F4RbY (Cmcm) was studied in DFT-r2SCAN, where its valence-band separation Ev1 − Ev2 equals 0.00 eV.

Within DFT-r2SCAN, H2LiNSr2 (Pnma) is found to have a valence-band separation Ev1 − Ev2 of 0.00 eV.

AuCuS2Se2 (P2_1/m) was studied in DFT-r2SCAN, where its valence-band separation Ev1 − Ev2 equals 0.09 eV.

Within DFT-r2SCAN, TiGeO4 (P21/c) is found to have a valence-band separation Ev1 − Ev2 of 0.60 eV.